DFT results

formula, case, theory, remark, result
aminated monoclinic HfO2(001) surface with 3.8 NH2 and 3.8 OH groups per nm² (all in bridging sites), "reaction MoOCl4 → MoOCl3* + Cl*, A = 1.06 nm² per cell", r2SCAN+rVV10, this method missed its lab check on barriers; the saddle may be that of another motion; the slab has a lower form, activation energy from the adsorbed state 0.04 eV; ETS relative to the separated reactants -1.29 eV
clean Mo(110), "reaction Mo(MeCp)(CO)2(NO) → O* + C8H7MoNO2* (Mo(MeCp)(CO)2(NO) = dicarbonyl(methylcyclopentadienyl)(nitrosyl)molybdenum) at a full inhibitor layer of aniline (bound by aniline → C6H6N* + ½ H2; 2.6 per nm²), 1.54 nm² supercell, gas pressure 10 Pa", transition-state theory on rev-vdW-DF2//r2SCAN+rVV10, "not checked against measurements; a spectator ligand has slipped on or left its metal; other bonds change too; the inhibitors move aside, over an unknown barrier; the product can fall back, so it assumes a further step that takes 1 s; with estimated vibrations", "log10(net TOF / s⁻¹) at 150 °C, without competing reactions -3.7; log10(net TOF / s⁻¹) at 250 °C, without competing reactions -5.8; log10(net TOF / s⁻¹) at 350 °C, without competing reactions -7.7"
clean W(110), "reaction SiH3(NSi2H6) → SiH3* + NSi2H6* at a full inhibitor layer of aniline (bound by aniline → C6H6N* + ½ H2; 2.7 per nm²), 1.48 nm² supercell, gas pressure 10 Pa", transition-state theory on r2SCAN+rVV10, "not checked against measurements; an unconfirmed saddle; other bonds change too; the product can fall back, so it assumes a further step that takes 1 s; the true top may be higher; with estimated vibrations", "log10(net TOF / s⁻¹) at 150 °C, without competing reactions 4.2; log10(net TOF / s⁻¹) at 250 °C, without competing reactions 0.4; log10(net TOF / s⁻¹) at 350 °C, without competing reactions -2.4"
amorphous Ta2O5 with 4.7 OH per nm², "reaction O-H* + Ru(EtCp)(dmpd) → O-Ru(EtCp)* + Hdmpd (Ru(EtCp)(dmpd) = (2,4-dimethylpentadienyl)(ethylcyclopentadienyl)ruthenium), 1.27 nm² cell, gas at 10 Pa", transition-state theory on HSE06-D3(BJ)//r2SCAN+rVV10, not checked against measurements; one patch of a glass that a learned potential made; the slab has a lower form, log10 of the desorption rate constant of the gaseous product in s⁻¹ at 250 °C 3.5